Calculated properties

compound  case  method  remark  transition-state energy relative to the adsorbed state [eV]  E_TS relative to separated reactants [eV]  reverse activation barrier measured from the adsorbed final state [eV]  energetic span δE, max(E_j − E_i) with state j after state i, desorption included [eV]
OH-terminated α-cristobalite SiO₂(101), 4.9 single SiOH/nm²  reaction O-HfI3* + NH3 → O-HfI2(NH2)* + HI (co-reactant's ligand exchange; following O-H* + HfI4 → O-HfI3* + HI; the grafted Hf is bonded to one O and one OH of the surface), lateral cell area of 1.63 nm²  r2SCAN+rVV10  this method missed its lab check on barriers; a lower path may exist  1.81  0.59  0.30  2.08